{"formula": "WAsBr", "sg": "Pm, monoclinic", "case": "2D sheet, layer number N = 1", "xc": "PBE+D3(BJ)", "workfunction [eV]": 4.4}
{"formula": "rocksalt lead sulphide", "case": "(001) surface, 14.8 Å thick film", "xc": "LDA", "VBM depth below vacuum [eV]": 4.6, "expt.": "PbS (Fm-3m): ionisation energy = 5 eV (photoemission threshold)"}
{"formula": "Fe2CoPd", "sg": "P4/mmm", "case": "(110) surface, 5.8 Å film", "xc": "LDA", "total magnetic moment per atom [μB/atom]": 2.0}
{"formula": "Sn3S2Se4", "sg": "R3, rhombohedral", "xc": "PET-OMat-S+D3(BJ) (machine-learned potential)", "lowest ω_opt(Γ) (< 0 if imaginary) [cm^-1]": 63.24}
{"formula": "Be2Cd3S4Te", "sg": "I-4m2", "case": "(100) surface, 3.9 Å film", "xc": "PBE+D3(BJ)", "electron affinity χ [eV]": 3.1}
{"formula": "YInGa2Al2N6", "sg": "P1, triclinic", "xc": "MACE-MPA-0+D3(BJ) (machine-learned potential)", "polycrystalline shear modulus in the Voigt-Reuss-Hill approximation [GPa]": 72.22, "Hill-averaged Young's modulus [GPa]": 187.9, "ω_max(Γ) of the simulation cell [cm^-1]": 720.0, "polycrystalline Poisson's ratio ν (Hill average)": 0.301, "speed of sound (longitudinal, polycrystalline) [km/s]": 6.903, "isotropic aggregate VS [km/s]": 3.686}
{"formula": "niobium diselenide", "sg": "P63/mmc, hexagonal", "case": "2D sheet, 2-layer slab", "xc": "PBE+D3(BJ)", "cleaving energy [J/m^2]": 0.7}
{"formula": "Pt3Ni5Si4", "sg": "P3m1, trigonal", "case": "point defect Bi_Si (next to 8 Ni and 3 Pt), 25% Bi doping", "xc": "PBE", "average DOS within approximately ±0.4 eV of the Fermi level [states/eV per atom]": 0.490}
{"formula": "SnGe", "sg": "R-3m, rhombohedral", "case": "point defect Sb_Sn, 1-in-14 replacement", "xc": "r2SCAN", "average DOS within approximately ±0.4 eV of the Fermi level [states/eV per atom]": 0.170}
{"formula": "tetragonal tungsten disilicide", "sg": "I4/mmm, tetragonal", "case": "(110) surface, 11.3 Å thick film", "xc": "PBE", "remark": "doubtful: it includes the strain energy of another functional's geometry", "surface energy σ [J/m^2]": 2.3}
{"formula": "In4Se3S", "sg": "P3m1", "case": "neutral S-on-Se antisite (site 2 of 3), 32-atom cell, from the pure elements", "xc": "PBEsol+D3(BJ)", "remark": "doubtful: it includes the strain energy of another functional's geometry", "E_form [eV]": -0.3}
{"formula": "WCoSi", "sg": "Pnma, orthorhombic", "case": "(100) surface, 9.0 Å thick film", "xc": "PW91", "workfunction [eV]": 4.9}
{"formula": "hafnium germanate", "sg": "I41/a, tetragonal", "case": "(001) surface, 7.9 Å thick film", "xc": "PBEsol", "electron affinity χ [eV]": 4.1}
{"formula": "ThFe2CSi", "sg": "Cmcm, orthorhombic", "case": "(100) surface, 7.7 Å thick film", "xc": "PBEsol", "mean distance to the closest neighbouring atom [Å]": 2.048, "height difference between the highest and lowest nuclei in the film [Å]": 5.875, "minimum nearest-neighbour distance [Å]": 1.757}
{"formula": "1T-titanium diselenide", "sg": "P-3m1, trigonal", "case": "2D sheet, 3-layer slab", "xc": "PBE+D3(BJ)", "average DOS within approximately ±0.2 eV of the Fermi level [states/eV per atom]": 0.296}
{"formula": "LiGaS2", "sg": "P-3m1", "case": "(10-10) surface, 9.2 Å film", "xc": "PW91", "electron affinity χ [eV]": 4.7}